Simulation summary

Q: What does HSE06-D3//r²SCAN+rVV10 give for GeH4 adsorbed on amorphous SiO2 with 4.1 Si-CH3 per nm² (coverage 0.69 per nm², intact) (remark: not checked against measurements; one small patch, and a learned potential made the glass)?
A: The adsorption energy (negative if bound) is -0.41 eV.

Q: What does ωB97M-V//r²SCAN+rVV10 give for SiMe3Cl adsorbed on chlorinated monoclinic HfO2(-111), with 2.3 terminal Cl and 6.9 bridging Cl per nm² (undissociated, 0.76 molecules/nm²) (remark: not checked against measurements)?
A: The adsorption energy (negative if bound) is -0.48 eV.